First-principles data

Crystal	Space group	Method	Ideal switching field [MV/cm]
TlNbTeO6	Ima2	a switching path (energies and Berry phases in r2SCAN)	3.2